With MS1, we obtain for monoclinic Cd2PbSSe2 (Cm, monoclinic) (remark: doubtful: the cell and its end members may not have kept one structure) an enthalpy of mixing ΔH_mix from the Imm2 end members PbCd2S3 and PbCd2Se3 of 0.547 meV/atom. Calculations on PbCd2SeS2 (Cm) with TPSS (remark: doubtful: it includes the strain energy of another functional's geometry) yield an enthalpy of mixing ΔH_mix from the Imm2 end members PbCd2S3 and PbCd2Se3 of 1.519 meV/atom.